* In6Au12Pd in R-3: r2SCAN E_form -0.2 eV atom⁻¹
* SnAg5Sc6 in Immm: MACE-MPA-0 (machine-learned potential) incompressibility 68 GPa
* Ag3O4 (silver(II,III) oxide) in P21/c: r2SCAN theoretical bandgap 0.0 eV
* rhombohedral perovskite lanthanum gallate, point defect Pb_Ga, 1 in every 8 substituted: r2SCAN+rVV10 net spin magnetisation per cell 1 μB, largest atomic spin magnetic moment 0.209 μB